DFT results

1. Al6Cu5LiTe12 (P222_1): a photovoltaic cell's simulation (drift-diffusion, with HSE06's gap and AMSET on r2SCAN's bands) monochromatic cell efficiency η at 520 nm 58.5 %, fill factor (FF) under a 520 nm laser 86 %, Isc per watt of incident laser power at 520 nm 396 mA/W, Voc (520 nm laser) 1.72 V
2. ordered Mg0.25Zn0.75Se (I-42m): a photovoltaic cell's simulation (drift-diffusion, with HSE06's gap and AMSET on r2SCAN's bands) monochromatic cell efficiency η at 520 nm 0.00 %